Relaxed structures from a DFT study of a Si vacancy near the interface of SiO2 on 4H-SiC(11-20)

They can include metastable forms and reference structures, such as a clean host or a free molecule. Learned potentials proposed many of the starting structures, and made any amorphous part.

A periodic cell (C80H4O57Si105, charge +2), relaxed in r2SCAN:
246
Lattice="10.6618 0 0 0 10.0772 0 0.455 0.5969 26.1351" pbc="T T T"
C 8.102 2.123 0.511
Si 2.801 0.169 0.613
C 2.82 2.091 0.579
C 4.55 7.088 0.649
C 6.414 9.528 0.603
Si 8.115 0.222 0.7
Si 4.57 5.198 0.71
C 10.047 7.231 0.731
Si 6.342 7.633 0.653
Si 1.016 2.643 0.756
Si 6.327 2.733 0.756
C 0.931 4.54 0.774
C 6.335 4.604 0.809
Si 9.92 5.361 0.774
C 1.085 9.523 0.753
Si 1.175 7.678 0.876
Si 9.017 2.738 2.124
Si 0.121 0.18 2.216
Si 5.443 0.159 2.151
Si 3.694 2.678 2.177
C 3.682 4.562 2.236
C 7.264 7.117 2.22
Si 3.714 7.722 2.241
Si 9.041 7.78 2.224
C 3.67 9.626 2.194
C 9.008 9.667 2.222
C 5.459 2.047 2.251
C 0.116 2.064 2.255
C 9.023 4.629 2.262
Si 1.908 5.171 2.281
Si 7.245 5.232 2.3
C 1.978 7.041 2.367
Si 2.795 0.175 3.742
Si 8.122 0.202 3.748
C 2.79 2.067 3.742
C 8.129 2.095 3.716
C 6.351 9.623 3.724
Si 1.008 2.687 3.785
Si 6.346 2.689 3.772
C 1.011 4.569 3.817
C 6.343 4.58 3.813
Si 4.572 5.207 3.776
Si 9.905 5.22 3.796
C 4.604 7.107 3.777
C 9.908 7.122 3.783
Si 1.029 7.727 3.815
Si 6.372 7.74 3.759
C 1.022 9.617 3.765
Si 0.127 0.174 5.302
Si 5.457 0.173 5.277
C 0.124 2.065 5.327
C 5.458 2.066 5.314
Si 3.679 2.689 5.29
Si 9.012 2.698 5.281
C 3.681 4.579 5.324
C 9.011 4.586 5.33
Si 1.906 5.209 5.333
Si 7.235 5.214 5.331
C 7.244 7.111 5.319
Si 3.69 7.731 5.304
Si 9.015 7.74 5.31
C 3.681 9.619 5.3
C 9.007 9.63 5.301
C 1.913 7.104 5.353
Si 2.79 0.173 6.838
Si 8.12 0.177 6.831
C 8.12 2.07 6.837
Si 6.341 2.69 6.844
Si 6.347 7.733 6.843
C 6.343 9.62 6.84
C 2.789 2.067 6.85
Si 1.012 2.691 6.859
C 1.014 4.579 6.879
C 6.344 4.581 6.877
Si 4.569 5.209 6.854
Si 9.901 5.213 6.852
C 4.573 7.106 6.856
C 9.902 7.109 6.862
Si 1.018 7.732 6.865
C 1.012 9.62 6.858
C 5.451 2.067 8.393
C 10.782 2.069 8.418
Si 3.672 2.686 8.389
Si 9.006 2.689 8.373
C 3.679 4.577 8.409
C 9.01 4.579 8.396
Si 1.905 5.209 8.401
Si 7.235 5.21 8.398
C 1.906 7.106 8.415
C 7.237 7.106 8.407
Si 3.679 7.732 8.375
Si 9.014 7.733 8.384
C 3.673 9.619 8.4
C 9.005 9.619 8.388
Si 5.45 10.25 8.373
Si 10.783 10.253 8.388
C 2.777 2.064 9.949
C 8.111 2.062 9.924
Si 6.332 2.686 9.921
Si 4.563 5.203 9.934
Si 9.909 5.205 9.907
C 4.568 7.101 9.926
C 9.909 7.099 9.94
Si 1.017 7.735 9.933
Si 6.341 7.733 9.919
C 1.003 9.622 9.949
C 6.332 9.617 9.937
Si 8.112 10.246 9.909
Si 2.777 10.251 9.934
Si 1.005 2.689 9.957
C 1.021 4.579 9.957
C 6.339 4.579 9.962
Si 8.995 2.67 11.45
C 9.014 4.563 11.439
Si 3.675 7.734 11.427
C 5.432 2.081 11.457
C 10.773 2.08 11.54
Si 3.648 2.67 11.493
C 3.68 4.561 11.5
Si 1.891 5.21 11.492
Si 7.262 5.184 11.465
C 1.9 7.109 11.499
C 7.269 7.087 11.501
Si 9.034 7.737 11.452
C 3.658 9.619 11.509
C 9.001 9.612 11.462
Si 5.426 10.264 11.458
Si 10.777 10.264 11.477
C 4.664 7.028 12.924
Si 6.336 7.794 12.907
C 8.053 2.012 12.969
Si 4.577 5.151 13.013
Si 9.845 5.202 12.958
Si 1.031 7.764 13.03
C 0.977 9.637 13.04
C 6.3 9.62 13.01
Si 8.073 10.214 12.97
C 2.761 2.085 13.068
Si 6.275 2.558 13.059
Si 1.009 2.723 13.104
C 0.994 4.62 13.061
C 6.434 4.562 13.101
C 9.877 7.098 13.051
Si 2.757 10.27 13.062
C 7.214 4.756 14.318
Si 3.783 7.68 14.342
Si 8.873 2.647 14.45
C 8.705 4.606 14.421
C 5.412 2.009 14.528
O 7.197 7.425 14.541
Si 8.981 7.744 14.53
C 8.951 9.565 14.496
Si 10.676 10.234 14.532
C 10.656 2.07 14.614
Si 3.722 2.652 14.619
C 3.664 4.617 14.625
Si 1.839 5.346 14.59
C 2.029 7.21 14.564
C 3.729 9.488 14.554
Si 5.428 10.305 14.583
H 8.457 9.959 15.393
O 6.548 4.926 15.467
O 0.667 5.116 15.709
O 4.903 6.975 15.707
H 2.956 2.23 15.814
Si 4.895 5.182 15.854
Si 9.721 5.297 15.91
O 9.392 6.909 15.878
O 3.13 9.358 15.916
O 6.108 9.434 15.866
O 0.58 9.493 15.875
O 8.389 2.287 15.98
O 10.939 2.449 16.018
Si 6.342 7.872 16.018
Si 1.766 8.4 16.015
Si 9.61 2.77 16.974
O 9.414 4.393 17.21
O 4.662 4.843 17.371
O 7.034 7.415 17.373
O 1.599 7.549 17.357
O 9.651 2.041 18.364
Si 4.65 4.372 18.948
Si 7.211 8.083 18.92
O 8.611 8.894 18.945
Si 1.706 7.809 18.963
O 5.852 8.938 19.028
O 3.94 2.951 19.117
O 3.262 8.172 19.157
O 0.601 8.927 19.324
O 6.19 4.3 19.375
O 3.941 0.475 19.522
O 3.831 5.451 19.797
O 1.436 6.482 19.842
Si 4.434 9.067 19.808
Si 9.35 2.116 19.958
Si 9.827 9.216 20.012
Si 3.376 1.824 20.134
O 7.263 7.045 20.127
O 1.767 1.949 20.185
O 7.804 2.448 20.22
O 9.711 0.66 20.496
O 10.256 3.216 20.701
Si 6.929 3.705 20.699
Si 2.544 5.715 20.76
Si 1.085 2.956 21.267
O 1.897 4.354 21.301
O 7.809 4.878 21.345
O 9.707 8.382 21.372
O 4.615 8.671 21.357
Si 7.222 6.352 21.606
O 3.78 1.887 21.69
O 5.85 3.309 21.799
O 3.068 6.622 21.991
O 5.691 6.392 22.13
Si 4.444 7.403 22.364
Si 5.014 2.24 22.657
O 1.073 2.316 22.759
O 8.131 7.009 22.757
Si 8.998 8.369 22.826
O 5.893 0.936 22.959
O 7.989 9.59 23.11
Si 7.182 0.67 23.909
O 8.064 2.034 23.915
O 4.424 7.931 23.883
O 4.506 2.89 24.027
O 10.041 3.754 24.01
O 10.155 8.305 23.953
Si 0.867 3.139 24.143
O 2.219 4.046 24.333
O 7.593 4.569 24.424
Si 8.646 3.308 24.73
Si 3.631 3.679 25.116
Si 3.966 8.365 25.366
Si 10.307 8.992 25.402
O 6.47 10.469 25.366
O 4.322 5.102 25.522
Si 7.772 5.798 25.499
O 7.457 7.423 25.463
O 0.972 9.966 25.527
O 3.873 10.002 25.476
O 9.149 10.122 25.516
O 0.763 2.461 25.618
H 6.008 2.887 25.731
O 9.383 5.644 25.67
O 2.479 7.752 25.693
H 1.913 5.536 26.04

A periodic cell (C80H4O57Si105, charge +1, net moment 1 μB), relaxed in r2SCAN:
246
Lattice="10.6618 0 0 0 10.0772 0 0.455 0.5969 26.1351" pbc="T T T"
C 8.093 2.12 0.506
Si 2.797 0.169 0.625
C 2.811 2.087 0.576
C 6.405 9.526 0.596
Si 8.106 0.22 0.7
Si 1.006 2.638 0.746
Si 6.319 2.73 0.75
Si 4.563 5.193 0.708
C 4.542 7.083 0.666
C 10.044 7.231 0.743
Si 6.331 7.631 0.653
C 0.923 4.536 0.764
C 6.328 4.601 0.799
Si 9.913 5.361 0.769
C 1.085 9.524 0.769
Si 1.167 7.678 0.896
Si 5.437 0.153 2.147
Si 9.009 2.734 2.118
Si 0.114 0.177 2.22
C 5.45 2.041 2.24
C 0.107 2.06 2.244
Si 3.686 2.672 2.173
C 3.674 4.554 2.229
C 7.259 7.111 2.21
Si 3.71 7.715 2.25
Si 9.034 7.775 2.226
C 3.667 9.619 2.195
C 9.002 9.662 2.217
C 9.016 4.624 2.252
Si 1.901 5.163 2.275
Si 7.238 5.226 2.291
C 1.975 7.032 2.373
Si 2.789 0.166 3.74
Si 8.116 0.194 3.742
C 2.782 2.058 3.732
C 8.122 2.087 3.704
Si 6.368 7.73 3.749
C 6.346 9.614 3.711
Si 1.001 2.679 3.778
Si 6.34 2.68 3.763
C 1.005 4.559 3.806
C 6.338 4.57 3.799
Si 4.567 5.197 3.769
Si 9.899 5.211 3.788
C 4.602 7.096 3.772
C 9.904 7.112 3.775
Si 1.024 7.717 3.816
C 1.016 9.607 3.758
Si 0.122 0.162 5.295
Si 5.452 0.161 5.266
C 0.118 2.052 5.314
C 5.451 2.053 5.298
Si 3.673 2.676 5.281
Si 9.006 2.687 5.271
C 3.675 4.566 5.308
C 9.007 4.573 5.314
Si 1.902 5.196 5.324
Si 7.232 5.202 5.317
C 1.911 7.091 5.341
C 7.242 7.097 5.293
Si 3.687 7.717 5.298
Si 9.012 7.727 5.3
C 3.677 9.606 5.287
C 9.003 9.618 5.284
Si 2.787 0.156 6.826
Si 8.117 0.161 6.815
C 2.784 2.05 6.833
C 8.115 2.055 6.818
Si 1.008 2.675 6.848
Si 6.338 2.674 6.829
Si 4.566 5.194 6.841
Si 9.899 5.199 6.839
C 4.572 7.089 6.834
C 9.903 7.094 6.841
Si 6.346 7.716 6.817
C 1.01 9.604 6.84
C 6.34 9.604 6.816
C 1.011 4.563 6.86
C 6.34 4.563 6.854
Si 1.016 7.716 6.856
C 5.447 2.046 8.371
C 10.78 2.049 8.399
Si 3.669 2.668 8.374
Si 9.006 2.674 8.357
C 3.676 4.556 8.385
C 9.009 4.562 8.374
Si 1.903 5.191 8.387
Si 7.233 5.193 8.376
C 1.905 7.086 8.392
C 7.237 7.086 8.352
Si 3.677 7.71 8.36
Si 9.013 7.712 8.367
C 3.672 9.599 8.374
C 9.005 9.6 8.355
Si 5.448 10.229 8.355
Si 10.782 10.232 8.373
C 2.777 2.038 9.928
C 8.114 2.041 9.899
Si 1.006 2.669 9.943
Si 6.336 2.664 9.896
C 1.021 4.556 9.932
C 6.337 4.551 9.931
Si 4.562 5.183 9.914
Si 9.911 5.191 9.891
C 4.567 7.078 9.891
C 9.912 7.081 9.91
Si 1.019 7.709 9.921
Si 6.345 7.705 9.867
C 1.006 9.6 9.92
C 6.334 9.595 9.902
Si 2.78 10.223 9.914
Si 8.116 10.221 9.879
C 5.427 2.042 11.43
Si 9.007 2.662 11.425
C 9.017 4.55 11.415
Si 7.265 5.184 11.428
C 7.261 7.071 11.377
Si 3.68 7.695 11.416
Si 9.035 7.704 11.445
C 9.006 9.588 11.406
Si 5.43 10.216 11.438
C 10.782 2.055 11.522
Si 3.649 2.648 11.47
C 3.681 4.532 11.472
Si 1.891 5.191 11.473
C 1.901 7.083 11.471
C 3.666 9.587 11.467
Si 10.784 10.233 11.456
C 8.059 1.993 12.929
Si 9.841 5.218 12.944
C 4.656 7.005 12.882
Si 6.373 7.706 12.856
Si 8.077 10.191 12.902
C 2.78 2.038 13.049
Si 6.319 2.597 12.963
C 0.996 4.597 13.036
Si 4.579 5.14 12.989
C 9.874 7.102 13.048
Si 1.012 7.721 13.019
C 1.007 9.603 12.998
C 6.307 9.569 12.978
Si 2.784 10.208 13.03
Si 1.014 2.703 13.094
C 6.433 4.532 13.066
O 7.302 7.168 14.109
C 7.209 4.754 14.313
C 5.363 1.944 14.401
Si 8.889 2.629 14.409
C 8.714 4.553 14.398
Si 3.838 7.593 14.392
C 8.969 9.581 14.378
C 2.024 7.184 14.537
C 3.747 9.434 14.529
Si 10.682 10.188 14.467
C 10.662 2.024 14.593
Si 3.668 2.672 14.604
C 3.671 4.571 14.598
Si 1.852 5.325 14.568
Si 8.822 7.73 14.596
Si 5.459 10.176 14.577
H 8.524 10.098 15.231
O 6.535 4.92 15.434
O 0.718 4.993 15.7
O 4.688 6.904 15.67
H 2.986 2.187 15.822
Si 4.856 5.286 15.838
O 9.49 6.812 15.826
O 0.536 9.443 15.83
O 3.077 9.409 15.843
O 8.365 2.241 15.933
Si 9.767 5.223 15.871
O 10.919 2.352 16.02
Si 1.76 8.388 15.97
O 6.142 9.602 15.966
Si 7.194 8.422 16.4
Si 9.584 2.703 16.949
O 9.431 4.324 17.179
O 4.684 4.781 17.338
O 1.644 7.62 17.373
O 6.843 7.646 17.774
O 9.576 1.989 18.359
Si 4.68 4.357 18.912
Si 1.788 7.852 18.97
O 4.058 2.888 19.103
O 8.641 9.021 19.12
O 3.378 8.111 19.194
Si 7.191 8.295 19.233
O 6.214 4.35 19.389
O 0.69 8.975 19.397
O 5.931 9.281 19.441
O 3.687 10.505 19.585
O 3.806 5.365 19.802
O 1.47 6.524 19.839
Si 4.397 9.128 19.939
Si 9.342 2.139 19.96
Si 3.345 1.869 20.134
O 1.754 2.11 20.143
Si 9.927 9.286 20.106
O 7.797 2.456 20.259
O 7.271 7.208 20.38
O 9.826 0.743 20.58
O 10.217 3.3 20.652
Si 6.93 3.734 20.711
Si 2.546 5.726 20.76
Si 1.031 3.04 21.253
O 1.821 4.435 21.364
O 7.801 4.902 21.384
O 9.778 8.421 21.445
O 4.509 8.7 21.488
O 3.768 1.918 21.689
O 5.845 3.335 21.81
Si 7.236 6.361 21.75
O 3.088 6.582 22.018
O 5.703 6.401 22.263
Si 4.427 7.389 22.432
Si 5.012 2.252 22.649
O 1.026 2.346 22.726
O 5.898 0.947 22.943
O 8.211 6.972 22.874
Si 9.031 8.365 22.873
O 7.984 9.567 23.128
Si 7.177 0.666 23.901
O 8.071 2.025 23.911
O 4.41 7.899 23.948
O 4.507 2.88 24.033
O 10.031 3.769 24.019
O 10.194 8.315 23.988
Si 0.857 3.145 24.129
O 2.218 4.036 24.324
O 7.584 4.562 24.424
Si 8.639 3.303 24.73
Si 3.626 3.672 25.113
Si 3.952 8.363 25.406
Si 10.315 9.003 25.429
O 6.464 10.473 25.359
O 4.313 5.098 25.52
Si 7.763 5.801 25.49
O 7.437 7.425 25.462
O 0.976 9.976 25.545
O 3.866 10 25.49
O 9.149 10.124 25.52
O 0.757 2.459 25.602
H 6.003 2.884 25.723
O 9.374 5.659 25.664
O 2.463 7.751 25.713
H 1.905 5.532 26.03

A periodic cell (C80H4O57Si105, charge +1, net moment 1 μB), relaxed in r2SCAN:
246
Lattice="10.6618 0 0 0 10.0772 0 0.455 0.5969 26.1351" pbc="T T T"
C 8.104 2.128 0.527
Si 2.807 0.171 0.627
C 2.82 2.091 0.593
C 4.552 7.09 0.632
C 6.423 9.532 0.626
Si 8.125 0.225 0.718
Si 4.571 5.196 0.707
C 10.051 7.235 0.729
Si 6.348 7.636 0.658
Si 1.016 2.644 0.771
Si 6.332 2.738 0.777
C 0.939 4.541 0.779
C 6.34 4.61 0.821
Si 9.927 5.364 0.785
C 1.091 9.525 0.761
Si 1.178 7.68 0.883
Si 9.027 2.743 2.146
Si 0.134 0.183 2.233
Si 5.457 0.162 2.175
Si 3.703 2.682 2.191
C 3.693 4.566 2.238
C 7.275 7.121 2.221
Si 3.726 7.724 2.241
Si 9.053 7.784 2.231
C 3.683 9.629 2.2
C 9.021 9.671 2.235
C 0.126 2.067 2.271
C 5.47 2.051 2.27
C 9.035 4.634 2.273
Si 1.919 5.173 2.289
Si 7.255 5.237 2.314
C 1.989 7.045 2.368
C 8.148 2.1 3.737
C 6.369 9.629 3.74
Si 2.815 0.179 3.758
Si 8.141 0.207 3.771
C 2.809 2.072 3.753
Si 1.026 2.692 3.804
Si 6.365 2.695 3.797
C 1.03 4.574 3.825
C 6.362 4.585 3.825
Si 4.59 5.211 3.783
Si 9.923 5.225 3.811
C 4.622 7.112 3.772
C 9.926 7.128 3.786
Si 1.048 7.731 3.826
Si 6.39 7.745 3.769
C 1.04 9.621 3.775
Si 0.152 0.179 5.324
Si 5.483 0.179 5.303
C 0.149 2.07 5.344
C 5.485 2.073 5.339
Si 3.705 2.695 5.306
Si 9.036 2.705 5.31
C 3.707 4.585 5.326
C 9.037 4.592 5.345
Si 1.931 5.214 5.345
Si 7.261 5.22 5.348
C 7.268 7.117 5.318
Si 3.716 7.736 5.311
Si 9.04 7.746 5.323
C 3.706 9.625 5.308
C 9.031 9.637 5.317
C 1.938 7.11 5.354
Si 2.822 0.178 6.856
Si 8.151 0.184 6.862
C 2.823 2.073 6.858
C 8.154 2.078 6.869
Si 1.044 2.696 6.881
Si 6.376 2.699 6.88
C 1.047 4.585 6.886
C 6.379 4.588 6.891
Si 4.603 5.217 6.861
Si 9.933 5.22 6.873
C 4.605 7.112 6.85
C 9.934 7.117 6.865
Si 1.05 7.737 6.877
Si 6.38 7.74 6.852
C 1.043 9.626 6.872
C 6.373 9.629 6.857
C 0.16 2.073 8.436
C 5.495 2.079 8.435
Si 3.715 2.696 8.399
Si 9.045 2.698 8.418
C 3.724 4.584 8.406
C 9.051 4.587 8.414
Si 1.947 5.214 8.413
Si 7.277 5.221 8.421
C 1.944 7.112 8.413
C 7.274 7.118 8.395
Si 3.721 7.736 8.385
Si 9.049 7.741 8.399
C 3.712 9.624 8.405
C 9.039 9.63 8.412
Si 0.156 10.257 8.416
Si 5.489 10.261 8.405
C 2.831 2.065 9.942
Si 4.627 5.213 9.935
Si 9.953 5.215 9.936
C 4.619 7.108 9.914
C 9.949 7.113 9.938
Si 1.058 7.736 9.942
Si 6.392 7.745 9.924
Si 2.823 10.252 9.948
C 8.162 2.073 9.98
Si 1.053 2.692 9.979
Si 6.389 2.705 9.983
C 1.065 4.58 9.961
C 6.406 4.593 9.985
C 1.043 9.627 9.969
C 6.372 9.637 9.959
Si 8.155 10.256 9.956
Si 3.73 7.728 11.434
Si 3.72 2.682 11.471
Si 9.05 2.695 11.523
C 3.741 4.563 11.466
C 9.09 4.581 11.483
Si 1.983 5.204 11.477
Si 7.319 5.238 11.513
C 1.958 7.103 11.476
C 7.311 7.127 11.451
Si 9.077 7.736 11.473
C 3.711 9.616 11.501
C 9.037 9.629 11.509
Si 5.482 10.279 11.505
Si 10.813 10.257 11.515
C 5.512 2.11 11.56
C 10.82 2.077 11.557
C 4.667 7.049 12.902
Si 6.399 7.753 12.945
C 2.794 2.013 12.963
Si 4.652 5.173 12.984
Si 10.048 5.184 12.963
C 9.983 7.05 13.013
Si 1.089 7.725 13.014
C 6.335 9.639 13.042
Si 2.794 10.215 13.046
C 8.163 2.079 13.123
Si 1.072 2.687 13.108
Si 6.417 2.743 13.14
C 1.164 4.592 13.065
C 6.465 4.692 13.134
C 1.018 9.602 13.074
Si 8.12 10.238 13.056
O 9.345 4.458 14.264
C 6.864 5.516 14.363
Si 3.894 7.658 14.412
Si 3.64 2.576 14.472
Si 2.127 5.275 14.548
C 7.225 6.988 14.465
C 2.106 7.163 14.527
Si 9.02 7.575 14.509
C 8.992 9.465 14.519
C 5.434 2.03 14.643
Si 9.098 2.841 14.572
C 3.824 4.477 14.562
C 3.744 9.491 14.566
Si 10.704 10.174 14.59
C 10.79 1.999 14.69
Si 5.491 10.195 14.652
H 8.497 9.808 15.438
O 6.524 5.023 15.603
H 2.949 2.105 15.69
O 9.842 6.904 15.8
O 4.757 7.187 15.754
Si 5.084 4.302 15.947
O 1.294 5.004 15.915
Si 1.765 8.32 15.931
O 3.05 9.378 15.912
O 6.251 9.366 15.865
O 5.562 2.704 15.952
Si 6.308 7.71 15.967
O 0.562 9.383 15.954
O 0.456 2.468 16.069
Si 10.803 5.892 16.575
Si 9.767 3.151 16.819
O 1.239 7.192 17.291
O 4.534 4.679 17.406
O 9.986 4.745 17.36
O 6.971 7.325 17.398
O 9.356 2.399 18.173
Si 1.53 7.656 18.932
Si 7.074 8.014 18.875
O 3.065 8.11 18.88
O 8.437 8.896 18.926
Si 4.576 4.303 18.974
O 5.684 8.829 18.999
O 0.425 8.775 19.184
O 3.91 2.877 19.261
O 6.119 4.299 19.418
O 3.743 10.447 19.477
Si 4.233 8.951 19.675
Si 9.252 2.221 19.777
O 3.743 5.408 19.806
O 1.352 6.406 19.916
Si 9.696 9.244 19.895
O 9.725 0.738 20.123
O 7.202 7.027 20.131
Si 3.294 1.717 20.185
O 1.688 1.863 20.23
O 7.739 2.437 20.27
O 10.201 3.221 20.621
Si 6.845 3.688 20.734
Si 2.489 5.618 20.809
O 4.319 8.529 21.227
Si 0.981 2.888 21.264
O 1.837 4.259 21.323
O 9.66 8.568 21.347
O 7.717 4.858 21.402
Si 7.18 6.361 21.609
O 3.728 1.712 21.737
O 5.738 3.268 21.802
O 3.005 6.472 22.076
O 5.659 6.438 22.163
Si 4.343 7.358 22.355
Si 4.953 2.171 22.672
O 8.156 7.033 22.698
O 0.966 2.276 22.77
Si 8.985 8.413 22.808
O 5.876 0.904 22.984
O 7.962 9.599 23.148
O 4.352 7.974 23.841
Si 7.165 0.682 23.94
O 8.041 2.049 23.93
O 10.151 8.334 23.931
O 4.468 2.839 24.042
O 10.027 3.767 24.033
Si 0.842 3.123 24.154
O 2.208 4.014 24.321
O 7.589 4.582 24.436
Si 8.633 3.316 24.75
Si 3.618 3.663 25.124
Si 3.955 8.375 25.356
Si 10.31 8.999 25.397
O 6.464 10.487 25.399
O 4.321 5.087 25.517
Si 7.776 5.805 25.515
O 7.462 7.429 25.462
O 0.975 9.973 25.531
O 3.869 10.011 25.479
O 9.152 10.13 25.525
O 0.753 2.461 25.636
H 6.01 2.9 25.749
O 9.386 5.649 25.683
O 2.475 7.755 25.694
H 1.92 5.534 26.043

A periodic cell (C80H4O57Si105), relaxed in r2SCAN:
246
Lattice="10.6618 0 0 0 10.0772 0 0.455 0.5969 26.1351" pbc="T T T"
C 8.099 2.122 0.522
Si 2.801 0.155 0.613
C 2.816 2.082 0.581
C 6.411 9.525 0.616
Si 8.111 0.219 0.717
Si 4.565 5.191 0.719
C 4.54 7.08 0.652
Si 6.333 7.629 0.662
Si 1.011 2.639 0.761
Si 6.324 2.731 0.767
C 0.925 4.537 0.78
C 6.331 4.603 0.816
Si 9.913 5.36 0.788
C 10.039 7.231 0.75
C 1.082 9.521 0.763
Si 1.165 7.676 0.898
Si 9.011 2.74 2.139
Si 0.118 0.181 2.23
Si 5.439 0.159 2.165
Si 3.687 2.676 2.185
C 3.675 4.56 2.24
C 7.256 7.118 2.227
Si 9.033 7.781 2.242
C 3.666 9.624 2.195
C 9.004 9.668 2.234
C 5.453 2.047 2.256
C 0.11 2.065 2.258
C 9.017 4.631 2.271
Si 1.901 5.17 2.292
Si 7.238 5.233 2.312
Si 3.709 7.72 2.251
C 1.972 7.041 2.381
C 2.782 2.07 3.742
C 8.122 2.1 3.722
C 6.344 9.628 3.732
Si 2.789 0.178 3.752
Si 8.116 0.207 3.765
Si 1 2.692 3.796
Si 6.338 2.694 3.785
C 1.005 4.573 3.823
C 6.337 4.585 3.817
Si 4.565 5.21 3.787
Si 9.897 5.225 3.812
C 4.597 7.111 3.783
C 9.9 7.127 3.794
Si 1.023 7.731 3.834
Si 6.365 7.744 3.775
C 1.015 9.621 3.772
Si 0.119 0.182 5.318
Si 5.45 0.181 5.295
C 0.114 2.073 5.329
C 5.449 2.074 5.318
Si 3.67 2.697 5.299
Si 9.002 2.708 5.296
C 3.673 4.588 5.324
C 9.004 4.596 5.335
Si 1.898 5.216 5.348
Si 7.227 5.223 5.344
C 7.236 7.12 5.326
Si 3.684 7.738 5.321
Si 9.008 7.749 5.329
C 3.673 9.627 5.301
C 8.998 9.64 5.309
C 1.906 7.113 5.362
Si 2.781 0.185 6.85
C 2.778 2.079 6.842
C 8.108 2.084 6.84
C 6.333 9.633 6.848
Si 8.11 0.19 6.85
Si 1 2.703 6.871
Si 6.33 2.705 6.86
C 1.007 4.592 6.881
C 6.337 4.595 6.874
Si 4.562 5.222 6.866
Si 9.893 5.226 6.869
C 4.565 7.118 6.863
C 9.894 7.124 6.871
Si 1.01 7.744 6.886
Si 6.341 7.745 6.866
C 1.002 9.633 6.863
Si 10.77 0.192 8.405
C 5.437 2.084 8.396
C 10.767 2.085 8.414
Si 3.659 2.705 8.388
Si 8.991 2.711 8.39
C 3.672 4.595 8.403
C 9.004 4.599 8.396
Si 1.897 5.225 8.419
Si 7.227 5.225 8.411
C 1.897 7.123 8.423
C 7.227 7.123 8.416
Si 3.673 7.745 8.401
Si 9.003 7.75 8.408
C 3.663 9.633 8.397
C 8.992 9.638 8.393
Si 5.439 10.268 8.396
C 2.758 2.082 9.92
C 8.092 2.087 9.924
Si 6.317 2.712 9.944
C 6.34 4.604 9.944
Si 4.567 5.226 9.946
Si 9.895 5.228 9.932
C 4.564 7.121 9.938
C 9.894 7.125 9.949
C 6.32 9.639 9.946
Si 2.765 10.266 9.939
Si 8.097 10.271 9.929
Si 0.986 2.712 9.965
C 1.012 4.599 9.959
Si 1.007 7.75 9.959
Si 6.336 7.756 9.955
C 0.987 9.642 9.952
C 9.001 4.606 11.441
C 5.403 2.079 11.465
C 10.739 2.105 11.528
Si 3.642 2.709 11.451
Si 8.961 2.715 11.467
C 3.692 4.595 11.486
Si 1.906 5.225 11.507
Si 7.225 5.24 11.492
C 1.894 7.122 11.503
C 7.246 7.152 11.53
Si 3.676 7.737 11.471
Si 9.017 7.766 11.483
C 3.643 9.623 11.488
C 8.978 9.645 11.466
Si 5.403 10.286 11.478
Si 10.751 10.286 11.493
C 2.707 2.066 12.94
C 8.021 2.046 12.977
Si 6.269 2.711 13.035
C 6.433 4.561 13.032
Si 4.625 5.185 13.029
Si 9.874 5.23 12.982
C 4.643 7.077 12.973
Si 6.322 7.82 13.008
C 0.962 9.641 13.036
Si 2.731 10.273 13.019
Si 8.042 10.258 12.986
Si 0.975 2.747 13.09
C 1.031 4.646 13.069
C 9.864 7.125 13.053
Si 1.023 7.768 13.051
C 6.251 9.703 13.057
C 7.341 4.98 14.2
Si 8.897 2.716 14.426
C 8.837 4.565 14.382
Si 3.837 7.759 14.444
Si 3.526 2.667 14.464
Si 8.91 7.729 14.543
C 3.705 9.619 14.536
C 8.935 9.571 14.476
Si 10.654 10.228 14.536
C 10.666 2.033 14.6
C 3.693 4.545 14.588
Si 1.926 5.368 14.624
C 2.055 7.256 14.564
O 7.124 7.628 14.64
Si 5.408 0.361 14.677
C 5.352 2.264 14.657
H 8.442 9.972 15.37
O 6.598 4.929 15.457
H 2.797 2.17 15.653
Si 5.231 4.051 15.661
O 0.756 5.14 15.753
Si 9.784 5.294 15.84
O 4.787 7.359 15.769
O 3.002 9.544 15.845
O 8.358 2.292 15.947
O 9.392 6.899 15.868
O 0.484 9.45 15.896
O 10.913 2.45 16.01
Si 1.749 8.447 15.981
O 6.121 9.66 15.965
Si 6.224 8.038 16.067
Si 9.57 2.802 16.927
O 4.79 4.161 17.215
O 9.44 4.42 17.175
O 1.671 7.615 17.348
O 6.995 7.568 17.396
O 9.57 2.076 18.337
Si 4.711 4.124 18.824
Si 1.785 7.762 18.945
Si 7.244 8.121 18.932
O 8.68 8.877 18.987
O 3.374 7.977 19.205
O 5.92 9.027 19.171
O 4.092 2.72 19.263
O 6.216 4.253 19.382
O 0.709 8.893 19.388
O 3.787 5.25 19.527
O 3.749 10.366 19.6
O 1.462 6.409 19.774
Si 9.346 2.112 19.93
Si 4.458 8.975 19.86
Si 9.913 9.212 20.016
O 7.286 7.038 20.123
Si 3.352 1.684 20.223
O 1.757 1.901 20.216
O 7.808 2.387 20.306
O 9.79 0.67 20.458
Si 2.614 5.606 20.598
O 10.255 3.222 20.671
Si 6.918 3.662 20.714
Si 1.073 2.944 21.247
O 1.941 4.301 21.251
O 7.807 4.835 21.358
O 9.779 8.417 21.403
O 4.645 8.622 21.422
Si 7.265 6.33 21.588
O 3.759 1.737 21.781
O 5.806 3.273 21.797
O 3.181 6.479 21.845
O 5.758 6.356 22.175
Si 4.469 7.315 22.36
Si 5.009 2.194 22.677
O 8.194 6.987 22.731
O 1.046 2.333 22.756
Si 9.033 8.359 22.827
O 5.928 0.919 22.982
O 8.013 9.569 23.133
Si 7.213 0.656 23.926
O 8.093 2.023 23.931
O 4.352 7.825 23.888
O 4.509 2.866 24.045
O 10.042 3.775 24.031
O 10.167 8.289 23.98
Si 0.866 3.148 24.142
O 2.226 4.043 24.332
O 7.593 4.561 24.437
Si 8.651 3.307 24.746
Si 3.632 3.666 25.122
Si 3.945 8.331 25.365
Si 10.303 8.987 25.422
O 6.477 10.47 25.378
O 4.324 5.089 25.528
Si 7.765 5.796 25.508
O 7.444 7.421 25.465
O 0.964 9.965 25.539
O 3.862 9.973 25.47
O 9.142 10.115 25.53
O 0.764 2.462 25.615
H 6.011 2.887 25.738
O 9.376 5.653 25.681
O 2.455 7.739 25.711
H 1.907 5.533 26.046
